Simulation summary

Within BEEF-vdW, LiNaO [#65] (remark: doubtful: the cell and its end members may not have kept one structure) is found to have a mixing energy relative to Li2O and Na2O in the P42/mnm structure of 40.07 meV atom⁻¹.